Calculated properties

| crystal | space group | system | method | remark | result |
|---|---|---|---|---|---|
| monoclinic zirconia | - | N_i center, in its lowest form at each charge | DFT-r2SCAN | the supercell may bias an open shell's anisotropy; not checked against measurements | slope of the formation energy with tensile biaxial strain in the (001) plane (charge +2, Fermi level at the valence band top) -90 meV/%; slope of the formation energy with tensile strain under uniaxial stress along [100] (charge +2, Fermi level at the valence band top) 16 meV/% |
| tetragonal germanium dioxide | - | Ru_Ge center, in its lowest form at each charge | DFT-HSE06 | the supercell may bias an open shell's anisotropy; not checked against measurements | slope of the formation energy with tensile biaxial strain in the (001) plane (charge -1, Fermi level at the valence band top) -66 meV/%; slope of the formation energy with tensile strain under uniaxial stress along [100] (charge -1, Fermi level at the valence band top) -18 meV/% |
| alpha-Al2O3 | R-3c | interstitial N, in its lowest form at each charge | DFT-r2SCAN | the supercell may bias an open shell's anisotropy; not checked against measurements | slope of the formation energy with tensile biaxial strain in the (001) plane (charge 0) -306 meV/%; slope of the formation energy with tensile strain under uniaxial stress along [100] (charge 0, minimum over orientations) -185 meV/%; slope of the formation energy with tensile strain under uniaxial stress along [100] (charge 0, maximum over orientations) -66 meV/% |
| β-gallium oxide | C2/m, no. 12 | nearest-neighbor C_O–Si_Ga pair, in its lowest form at each charge | DFT-HSE06 | the supercell may bias an open shell's anisotropy; not checked against measurements | slope of the formation energy with tensile biaxial strain in the (001) plane (charge 0) -66 meV/%; slope of the formation energy with tensile strain under uniaxial stress along [100] (charge 0) -7 meV/% |
| IGZO (InGaZnO4) | P2/m, no. 10 | V_Ga center, with its cations ordered, in its lowest form at each charge | DD-r2SCAN | a doubtful state; the supercell may bias an open shell's anisotropy; not checked against measurements | slope of the formation energy with tensile biaxial strain in the (001) plane (charge 0) -163 meV/%; slope of the formation energy with tensile strain under uniaxial stress along [100] (charge 0) -59 meV/% |
| c-indium oxide | - | Cr_In center, in its lowest form at each charge | DFT-HSE06 | the supercell may bias an open shell's anisotropy; not checked against measurements | slope of the formation energy with tensile biaxial strain in the (001) plane (charge +1, Fermi level at the valence band top, minimum over orientations) 105 meV/%; slope of the formation energy with tensile biaxial strain in the (001) plane (charge +1, Fermi level at the valence band top, maximum over orientations) 120 meV/%; slope of the formation energy with tensile strain under uniaxial stress along [110] (charge +1, Fermi level at the valence band top, minimum over orientations) 32 meV/%; slope of the formation energy with tensile strain under uniaxial stress along [110] (charge +1, Fermi level at the valence band top, maximum over orientations) 40 meV/% |
| hafnon (hafnium silicate) | - | La_Hf center, in its lowest form at each charge | HSEsol | the supercell may bias an open shell's anisotropy; not checked against measurements | slope of the formation energy with tensile biaxial strain in the (001) plane (charge +1, Fermi level at the valence band top) -288 meV/%; slope of the formation energy with tensile strain under uniaxial stress along [100] (charge +1, Fermi level at the valence band top, minimum over orientations) -138 meV/%; slope of the formation energy with tensile strain under uniaxial stress along [100] (charge +1, Fermi level at the valence band top, maximum over orientations) -134 meV/% |
| beta-silicon nitride | P6_3/m, no. 176 | nearest-neighbor O_N–V_N pair, in its lowest form at each charge | DFT-r2SCAN | the supercell may bias an open shell's anisotropy; not checked against measurements | slope of the formation energy with tensile biaxial strain in the (001) plane (charge -1, Fermi level at the valence band top) 136 meV/%; slope of the formation energy with tensile strain under uniaxial stress along [100] (charge -1, Fermi level at the valence band top, minimum over orientations) -13 meV/%; slope of the formation energy with tensile strain under uniaxial stress along [100] (charge -1, Fermi level at the valence band top, maximum over orientations) 126 meV/% |
| polar orthorhombic hafnium oxide | Pca2_1, no. 29 | nearest-neighbor Ti_Hf–V_O pair, in its lowest form at each charge | DFT-HSE06 | the supercell may bias an open shell's anisotropy; not checked against measurements | slope of the formation energy with tensile biaxial strain in the (001) plane (charge -1, Fermi level at the valence band top) 24 meV/%; slope of the formation energy with tensile strain under uniaxial stress along [100] (charge -1, Fermi level at the valence band top) 21 meV/% |
| rock-salt magnesium oxide | - | nearest-neighbor F_O–N_O pair, in its lowest form at each charge | DFT-r2SCAN | the supercell may bias an open shell's anisotropy; not checked against measurements | slope of the formation energy with tensile biaxial strain in the (001) plane (charge +1, Fermi level at the valence band top, minimum over orientations) -77 meV/%; slope of the formation energy with tensile biaxial strain in the (001) plane (charge +1, Fermi level at the valence band top, maximum over orientations) -64 meV/%; slope of the formation energy with tensile strain under uniaxial stress along [110] (charge +1, Fermi level at the valence band top, minimum over orientations) -54 meV/%; slope of the formation energy with tensile strain under uniaxial stress along [110] (charge +1, Fermi level at the valence band top, maximum over orientations) -19 meV/% |
| ordered Hf0.5Zr0.5O2 | Pc, no. 7 | Cu_Hf center, an ordered alloy, in its lowest form at each charge | DD-r2SCAN | the supercell may bias an open shell's anisotropy; not checked against measurements | slope of the formation energy with tensile biaxial strain in the (001) plane (charge -2, Fermi level at the valence band top) 29 meV/%; slope of the formation energy with tensile strain under uniaxial stress along [100] (charge -2, Fermi level at the valence band top) 36 meV/% |
| α-quartz SiO2 | P3221 | Ga on Si's site, in its lowest form at each charge | HSEsol | the supercell may bias an open shell's anisotropy; not checked against measurements | slope of the formation energy with tensile biaxial strain in the (001) plane (charge +1, Fermi level at the valence band top) -38 meV/%; slope of the formation energy with tensile strain under uniaxial stress along [100] (charge +1, Fermi level at the valence band top, minimum over orientations) -25 meV/%; slope of the formation energy with tensile strain under uniaxial stress along [100] (charge +1, Fermi level at the valence band top, maximum over orientations) -4 meV/% |
| Si2N2O | Cmc21 | vacancy of O next to a vacancy of O, in its lowest form at each charge | DD-r2SCAN | the supercell may bias an open shell's anisotropy; not checked against measurements | slope of the formation energy with tensile biaxial strain in the (001) plane (charge -1, Fermi level at the valence band top) 415 meV/%; slope of the formation energy with tensile strain under uniaxial stress along [100] (charge -1, Fermi level at the valence band top) 305 meV/% |
| rhombohedral lanthanum aluminate | - | nearest-neighbor V_La–V_O pair, in its lowest form at each charge | DFT-HSE06 | rough, as the host's stress is far from linear; the supercell may bias an open shell's anisotropy; not checked against measurements | slope of the formation energy with tensile biaxial strain in the (001) plane (charge 0) 41 meV/%; slope of the formation energy with tensile strain under uniaxial stress along [100] (charge 0, minimum over orientations) -11 meV/%; slope of the formation energy with tensile strain under uniaxial stress along [100] (charge 0, maximum over orientations) 47 meV/% |
| Cu2O | Pn-3m | interstitial H, in its lowest form at each charge | HSEsol | the supercell may bias an open shell's anisotropy; not checked against measurements | slope of the formation energy with tensile biaxial strain in the (001) plane (charge 0, minimum over orientations) -21 meV/%; slope of the formation energy with tensile biaxial strain in the (001) plane (charge 0, maximum over orientations) 29 meV/%; slope of the formation energy with tensile strain under uniaxial stress along [110] (charge 0, minimum over orientations) -6 meV/%; slope of the formation energy with tensile strain under uniaxial stress along [110] (charge 0, maximum over orientations) 9 meV/% |
| rutile tin dioxide | - | Ru_Sn center, in its lowest form at each charge | DFT-HSE06 | the supercell may bias an open shell's anisotropy; not checked against measurements | slope of the formation energy with tensile biaxial strain in the (001) plane (charge +1, Fermi level at the valence band top) 77 meV/%; slope of the formation energy with tensile strain under uniaxial stress along [100] (charge +1, Fermi level at the valence band top) 16 meV/% |